Computed values

rhombohedral Li2TaNbO6 (lithium tantalum niobium oxide) [#146] was studied in RPBE, where its volume per atom equals 11.2 Å³ per atom.

Si2GeO6 [C222] was studied in PBE+D3(BJ), where its volume per atom equals 14.7 Å³ per atom.